Compound, Space group, System, Theory, Remark, Result, experiment
TiW2, Cmmm, "neutral Ti vacancy, 36-atom host supercell", PBE, doubtful: the result may have an error that comes from the set-up or the analysis, average displacement of first-nearest-neighbor atoms away from the defect site -0.033 Å, -
ordered Ti0.5Hf0.5Se2, P-3m1, "Bi incorporated on the Hf sublattice, 1/4 substitution", rev-vdW-DF2, doubtful, c-axis length 12.03 Å; relative change in volume per atom 2.899 %, -
tetragonal BiOBr, P4/nmm, "isolated sheet, 2L", r2SCAN+D3(BJ), -, ionization potential (IP) 7.44 eV, "BiOBr (P4/nmm): ionisation energy = 5.94 eV (as-prepared powder, UPS)"
ordered Cd0.75Zn0.25Te0.5Se0.5, Cmm2, -, Stillinger-Weber (force field), -, compression modulus 52 GPa, -
Ti2Ni2GePt, Pmn21, -, SevenNet-l3i5 (machine-learned potential), doubtful: it relaxed to a cell whose proportions differ from the given one's by over 8%, Debye temperature from elastic constants 259.7 K, -
WMoSe2Te2, P3m1, "neutral Mo interstitial, 24-atom cell, from the pure elements", LDA, doubtful: it includes the strain energy of another functional's geometry, defect formation enthalpy ΔHf 4.29 eV, -
Ti3NbN4(110) surface, P4/mmm, slab thickness = 10.8 Å, PBEsol, -, work function 3.01 eV, -
In5NP2As2, R3m, "Se incorporated on the P sublattice (site 2 of 2), dopant: Se, 25%", r2SCAN, -, theoretical occupied-unoccupied gap 0.000 eV, -
ordered MoS1.5Te0.5, P3m1, "Re incorporated on the Mo sublattice (next to 6 S), 1/8 substitution", r2SCAN+rVV10, -, theoretical occupied-unoccupied gap 0.000 eV, -
ordered PtS0.25Se1.75, -, "Sb incorporated on the Pt sublattice (site 1 of 3) in a sheet, 1/8 substitution", HSE06, doubtful, conduction band minimum below the vacuum level 4.45 eV, -
Si6GeC3Sn2, Cm, -, rev-vdW-DF2, -, E_form 0.40 eV atom⁻¹, -
CaCd2P2, P-3m1, -, PBEsol, -, a-axis lattice constant 4.251 Å; c-axis length 6.928 Å, "a = 4.277, c = 7.031 Å (CaAl2Si2 type, X-ray diffraction)"